C4H13N3NiO6V2 (space group P-1) by r2SCAN+rVV10 -> hole eff. mass (in-plane) 28 m_e, hole DOS mass mdh 7.8 m_e, NV (300 K) 5.5e+20 cm⁻³, VB1–VB2 splitting in the spin channel of the VBM 0.03 eV, energy separation between the spin-up and spin-down valence-band maxima 0.52 eV
La4RuPt (space group C2/c) by r²SCAN -> Pt 5d PDOS per atom integrated over occupied states 8.8, occupied Pt 5d band centre relative to EF -3.83 eV
C₁₄H₈Cl₂N₄O₂ (space group C2/m, no. 12) by r2SCAN + SOC -> valence-band spin splitting 0.00 meV, valence-band spin-splitting strength αv 0.00 eV Å, spin splitting ΔCB 0.00 meV, coefficient α of the linear-in-k spin splitting in the conduction band 0.00 eV Å
CeMgInBr₆ (space group P3̄1c, no. 163) by r2SCAN+U -> atomic volume 36 Å³/atom
CaAuZn (space group Imm2) by r²SCAN -> average Bader charge of Ca 1.42 e, average Bader charge of Au -1.30 e, average Bader charge of Zn -0.12 e
B2 YPd by r²SCAN -> orbital-resolved DOS at EF for Y 4d (eV⁻¹ per Y atom) 0.66, orbital-resolved DOS at EF for Pd 4d (eV⁻¹ per Pd atom) 0.17
Ba₂RhCuSb₂ (space group P6̄m2, no. 187) by r2SCAN+rVV10 -> Fermi-level density of states 0.72 per eV per atom
Ca₃Ga₄O₉ (space group Cmm2, no. 35) by r²SCAN -> ∂Eg/∂p 29.5 meV/GPa, theoretical derivative of the band gap with respect to ln V -3.05 eV, theoretical logarithmic volume derivative of the minimum direct bandgap -3.05 eV, bulk modulus under hydrostatic loading 103 GPa